Calculated properties

At the DD-PBE0 on HSE06 geometries level, the fluorine–silicon complex (F_C–Si_C) in 4H-SiC (4H polytype, charge 0, spin 1/2, on the quasi-cubic site of C and the quasi-cubic site of C, about C1 symmetry, nucleus: Si with 4 C at 1.85 to 1.90 Å, 2.97 Å from the atom with the most spin) (remark: the isotropic part lacks core polarization) shows a Fermi-contact hyperfine coupling a for silicon-29 of -24.5 MHz and an anisotropic ²⁹Si hyperfine constant b (A∥ = a + 2b) of -1.01 MHz.